DFT results

r2SCAN+rVV10 predicts that carbon [R-3m] has an enthalpy of formation of 0.01 eV/atom. Measurements on C (diamond, Fd-3m) find a formation enthalpy of 1.9 kJ/mol (298 K, calorimetry). r2SCAN + SOC predicts that C28H24O4 [P-1] has a r2SCAN band gap with spin-orbit coupling of 2.42 eV.